First-principles data

Within GGA-PBEsol, the Sr₅Se₄Te (1 0 0) surface (#87) (9.9 Å thick layer) is found to have a surface formation energy of 0.53 J m⁻². Within PET-MAD-S 1.6 (machine-learned potential), the V₃B₂ (1 0 1) surface (#127) (6.6 Å thick layer) is found to have a surface formation energy of 4.12 J m⁻². Within GGA-PBEsol, the Fe₈Pt (1 0 0) surface (#139) (8.6 Å thick layer) is found to have a surface formation energy of 2.79 J m⁻². the Ba₂NbO₄ (0 0 1) surface (#139) (6.6 Å thick layer) was studied in optPBE-vdW (remark: doubtful: it includes the strain energy of another functional's geometry), where its surface formation energy equals 0.53 J m⁻².